Crystal; Symmetry; Case; Method; Remark; Result
orthorhombic Ni3MnCa2As4; C222; -; LDA; -; "density of electronic states g(E) within roughly 0.4 eV on either side of the Fermi level 0.495 states/eV per atom; near-EF spin polarization 5.28 %; largest on-site spin moment 3.515 μ_B"
cubic Fe; Fm-3m; -; LDA; doubtful; density of electronic states g(E) within roughly 0.4 eV on either side of the Fermi level 1.628 states/eV per atom
orthorhombic HgMnCd2Te4; Pmm2; Bi substituting for Mn (BiMn), site fraction 1/4; r²SCAN; doubtful: the moment doesn't fit the electron count, so bands are partly filled on this k-mesh; "total spin magnetic moment of the cell 4.792 μ_B; largest on-site spin moment 4.499 μ_B"
Ca2NH; Fd-3m; -; HSE06; -; enthalpy of formation -0.8 eV/atom
tetragonal ZnIr3V2(110) slab; P4/mmm; t_film = 7.9 Å; HSE06; -; work function φ 5.0 eV
tetragonal GaZn2AgSe4; I-42m; Sn substituting for Ga (SnGa), site fraction 1/4; HSE06; -; "calculated maximum bandgap in the neighbourhood of the Fermi energy 1.253 eV; calculated energy of the lowest unoccupied state relative to the highest occupied state 0.000 eV"
TaWCo4; P63mc; (10-10) surface, 12.1 Å film; r²SCAN+rVV10; -; E_surf 3.5 J/m2
CaB2N4H16; C2/m; neutral N interstitial, 69-atom cell; RS-DDH; -; "calculated maximum bandgap in the neighbourhood of the Fermi energy 4.550 eV; calculated energy of the lowest unoccupied state relative to the highest occupied state 3.725 eV; total spin magnetic moment of the cell 1 μ_B; largest on-site spin moment 0.096 μ_B"
rhombohedral TiBaF6(11-20) slab; R-3m; t_film = 7.4 Å; PBEsol; -; E_surf 0.2 J/m2
D03 GaFe3; -; As substituting for Fe (AsFe) (next to 4 Fe and 4 Ga), site fraction 1/24; r²SCAN+rVV10; doubtful; total spin magnetic moment of the cell 58.39 μ_B
tetragonal InTe; I4/mcm; Nb substituting for In (NbIn) (10-fold site), site fraction 1/16; PBEsol; -; calculated energy of the lowest unoccupied state relative to the highest occupied state 0.000 eV
pyrochlore Sn2La2O7; -; Ba substituting for La (BaLa), site fraction 1/8; optB88-vdW; doubtful: the moment doesn't fit the electron count, so bands are partly filled on this k-mesh; "total spin magnetic moment of the cell 0.758 μ_B; largest on-site spin moment 0.082 μ_B"
K2S3; Cmc21; (100) surface, 7.2 Å film; r²SCAN; -; calculated Eg 2.0 eV
trigonal Ni12Zr2Si7; P-3; Ga substituting for Si (GaSi) (6-fold site), site fraction 1/14; HSE06; -; ΔE_sub 0.2 eV
BaMg2MnSe4; Cmcm; -; rMS-RPBEl; -; largest on-site spin moment 4.246 μ_B
tetragonal VBi2SbO8; I-4; -; PBEsol; doubtful: the cell and its end members may not have kept one structure; formation energy referenced to the I41/a phases of BiVO4 and BiSbO4 15.2 meV atom⁻¹
monoclinic SnPt3La; P2; -; r²SCAN; -; "a 4.175 Å; b 6.141 Å; lattice parameter c 4.183 Å"
tetragonal Sn2Ir2Ca; P4/nmm; -; PBEsol; without LO-TO splitting; highest Γ-point phonon frequency 227 cm⁻¹
Ag2Cr2TiSe6; P-31m; (10-10) surface, 16.3 Å film; HSEsol; -; total magnetic moment per atom 0.5 μB/atom
Ti6Al7; R-3m; neutral Ti vacancy (16-fold site), 52-atom cell; HSE12s; -; density of electronic states g(E) within roughly 0.4 eV on either side of the Fermi level 0.429 states/eV per atom
hexagonal MoVN2; P-6m2; -; PBEsol; -; average volume per atom 9 A^3/atom
NbMoN; P4/nmm; (100) surface, 10.8 Å film; r²SCAN; -; density of electronic states g(E) within roughly 0.2 eV on either side of the Fermi level 0.481 states/eV per atom
rhombohedral BSe; R3m; atomically thin sheet, 4 monolayers; r²SCAN+D3(BJ); doubtful; ionization potential 5.3 eV
In3NP2; Cmc21; (110) surface, 11.5 Å film; r²SCAN+D3(BJ)+SOC; -; calculated Eg 1.1 eV
tetragonal LaBa8(100) slab; I4/mmm; t_film = 6.3 Å; HSE06; -; calculated Eg 0.0 eV
LiNbO2; R3m; -; DD-RSH-CAM; -; "calculated maximum bandgap in the neighbourhood of the Fermi energy 2.671 eV; calculated energy of the lowest unoccupied state relative to the highest occupied state 2.671 eV"
Ti4Pt4GeSi3; R3m; neutral Ti vacancy (site 1 of 4), 36-atom cell; PBEsol; doubtful; calculated maximum bandgap in the neighbourhood of the Fermi energy 0.367 eV
monoclinic NbTeSeI2; C2/m; atomically thin sheet, layer number N = 1; TASK; -; calculated min. direct gap 1.653 eV
L21 GaCo2Fe(110) slab; -; t_film = 8.0 Å; MACE-MPA-0 (machine-learned potential); -; E_surf 2.0 J/m2
trigonal Pt3Nb2S8Se2; P-3m1; neutral Se monovacancy (VSe), 45-atom cell, chemical potentials of the pure elements; SevenNet-0 (machine-learned potential); doubtful: it includes the strain energy of another functional's geometry; formation energy 0.6 eV
α-ZrI2; -; atomically thin sheet, 4 monolayers; r²SCAN+D3(BJ); -; hole effective mass (harmonic mean over directions) 0.835 m0
monoclinic Au6Zr2Sc(010) slab; C2/m; t_film = 7.7 Å; HSE06; doubtful: it includes the strain energy of another functional's geometry; E_surf 1.0 J/m2